Calculated properties

DFT (r2SCAN) predicts that interstitial C at the coincidence interface of Si-terminated NiSi2(111) with Ti-terminated TiN(111) (lowest-energy interstitial site, 1 solute per 0.88 nm², 7:12 surface-cell coincidence, twist 10.9°, TiN strain -2.8% and -2.8%) (remark: not checked against measurements; an idealized interface, with no sites tried inside the TiN) has an energy of the segregated solute minus that of the solute at an interstitial site in bulk NiSi₂ of -2.39 eV.
DFT (r2SCAN) predicts that interstitial F at the Σ11 (113)[11̄0] symmetric tilt grain boundary in fluorite NiSi₂ (solute in its most stable interstitial site, area per solute 0.72 nm²) (remark: not checked against measurements) has an energy of the segregated solute minus that of the solute at an interstitial site in bulk NiSi₂ of -2.24 eV.
DFT-PBEsol gives interstitial H at the coincidence interface of Si-terminated NiSi2(111) with Si-terminated 3C-SiC(111) (one solute atom per 1.13 nm², matched at 9:13 surface cells, rotated by 13.9°, SiC strained by 2.9% and 2.9%) (remark: not checked against measurements; an idealized interface, with no sites tried inside the SiC) a lowest segregation energy relative to an interstitial site in bulk NiSi₂ (negative = favored) of -1.14 eV.
DFT (r2SCAN) predicts that interstitial C at the metastable form of the coincidence interface of Si-terminated NiSi2(111) with O-terminated α-quartz SiO2(0001) (solute coverage 1 atom per 0.88 nm², 7:4 coincidence cell, 19.1° rotation, SiO₂ strained 2.4% and 2.4%) (remark: not checked against measurements; an idealized interface, with no sites tried inside the SiO2; the partner has distorted; the clean interface may be only metastable) has a lowest segregation energy relative to an interstitial site in bulk NiSi₂ (negative = favored) of -2.59 eV.